| crystal | space group | case | functional | remark | result |
|---|---|---|---|---|---|
| BeCd4STe4 | Imm2 | - | hybrid DFT (HSE06) | - | highest zone-centre vibration of the computed cell 463.8 cm⁻¹ |
| η-Mn$_{3}$N$_{2}$ | - | under biaxial strain of -1.5% in the (001) plane | PET-OMat-S (machine-learned potential) | - | highest zone-centre vibration of the computed cell 552.1 cm⁻¹; energy relative to the unstrained cell 4.994 meV/atom; mean in-plane stress, positive in tension -6.018 GPa |
| InTe | Pnnm, No. 58 | - | DFT (r2SCAN) | doubtful: it relaxed to a cell whose proportions differ from the given one's by over 8% | highest zone-centre vibration of the computed cell 195.2 cm⁻¹ |
| WZ GaAs | - | - | DFT (PBEsol) | - | highest zone-centre vibration of the computed cell 263.9 cm⁻¹ |
| FeGe | Pm$\bar{3}$m, No. 221 | - | DFT (r2SCAN) | - | highest zone-centre vibration of the computed cell 300.9 cm⁻¹ |
| Zn4S3O | P63mc | - | DFT (r2SCAN) | - | highest zone-centre vibration of the computed cell 454.8 cm⁻¹; energy of mixing from ZnO and ZnS in the P63mc structure 50.87 meV/atom |
| K$_{3}$Ag$_{3}$As$_{2}$ | R$\bar{3}$m, No. 166 | - | r2SCAN+D4 | - | highest zone-centre vibration of the computed cell 240.3 cm⁻¹ |
| HfTe | I4$_{1}$md, No. 109 | - | DFT (r2SCAN) | - | highest zone-centre vibration of the computed cell 192.9 cm⁻¹ |